DFT results

BaGdO3 (space group Imma) was studied in r2SCAN, where its Ba 5d partial density of states at the Fermi level per eV per Ba atom equals 0.011, its Gd 5d partial density of states at the Fermi level per eV per Gd atom equals 0.039, its Gd 4f partial density of states at the Fermi level per eV per Gd atom equals 0.17 and its O 2p partial density of states at the Fermi level per eV per O atom equals 0.38. Within r2SCAN, Hf3ZrSn2C2 (space group P3m1) is found to have a ħω_p of 5.00 eV, a square root of the mean-square Fermi velocity of 6.59 ×10⁵ m/s, a ρλ of 14.6 ×10⁻¹⁶ Ω m², a smallest intraband plasma frequency of 3.24 eV, a max. plasma freq. of 5.68 eV and a best-axis ρλ of 12.0 ×10⁻¹⁶ Ω m². CaPt2In (space group P63/mmc) was studied in r2SCAN, where its platinum 5d occupation number per atom equals 9.3, its DOS-weighted average of E − E_F over occupied Pt 5d states equals -2.83 eV, its indium 5s occupation number per atom equals 1.4, its DOS-weighted average of E − E_F over occupied In 5s states equals -5.89 eV, its indium 5p occupation number per atom equals 2.1 and its DOS-weighted average of E − E_F over occupied In 5p states equals -3.45 eV. Ta2NbZn (space group P2_1/m) was studied in r2SCAN, where its ε_2^inter(0.5 eV) equals 115, its ε_2^inter(0.75 eV) equals 76, its ε_2^inter(1 eV) equals 47, its ε_2^inter(1.25 eV) equals 38, its ε_2^inter(1.5 eV) equals 25 and its ε_2^inter(2 eV) equals 18.